r2SCAN+rVV10 shifted to the HSE06 gap gives Ba<sub>3</sub>In<sub>2</sub>Sb<sub>4</sub> in C2/c, No. 15 a computed optical absorption onset relative to E<sub>g</sub> of 0.52 eV, a direct absorption onset at α = 10 μm⁻¹ of 1.78 eV, a direct optical absorption coefficient α at λ = 589 nm of 23 per μm and an ideal solar cell efficiency for a 0.5 μm thick absorber with direct absorption only of 20.2 %.
r2SCAN shifted to the HSE06 gap gives LaCe2CuN4 in Cmcm a computed optical absorption onset relative to E<sub>g</sub> of 0.04 eV, a direct absorption onset at α = 10 μm⁻¹ of 2.03 eV, a direct optical absorption coefficient α at λ = 589 nm of 12 per μm and an ideal solar cell efficiency for a 0.5 μm thick absorber with direct absorption only of 24.8 %.